DFT results

At the r2SCAN+rVV10 level, wurtz-stannite GaCd₂AgSe₄ (space group Pmn2₁) shows a root-mean-square displacement of Ag along one axis at 0 K of 0.056 Å, a root-mean-square displacement of Cd along one axis at 0 K of 0.048 Å, a root-mean-square displacement of Ga along one axis at 0 K of 0.045 Å and a root-mean-square displacement of Se along one axis at 0 K of 0.046 Å.
At the DFT (r2SCAN) level, Bi₇O₂₀P₄ (space group P1̄) shows a hull distance of 20 meV per atom, an atomisation energy per atom of 4.66 eV/atom and a formation energy with SOC of -1.773 eV/atom.